Calculated properties

triclinic O7 Ti2 V2 [P1̄] by HSE06, on the structure from r2SCAN, of the electrons alone, at long wavelengths → refraction index 2.375, optical anisotropy Δn 0.138
MgFeVMo3O14 [P1] by HSE06, on the structure from r2SCAN+U, of the electrons alone, at long wavelengths → refraction index 1.894, optical anisotropy Δn 0.154
murdochite-type Ni₆MnO₈ by HSE06, on the structure from r2SCAN+U, of the electrons alone, at long wavelengths → refraction index 2.237, optical anisotropy Δn 0.000
triclinic Fe9 Ga2 O12 [P1̄] by HSE06, on the structure from r2SCAN+U, of the electrons alone, at long wavelengths → refraction index 2.172, optical anisotropy Δn 0.067